Calculated properties

Formula & Symmetry & Theory & Atomic volume [Å³ per atom] \\
\hline
Ti2WSn & Cmcm & DFT-r2SCAN & 17 \\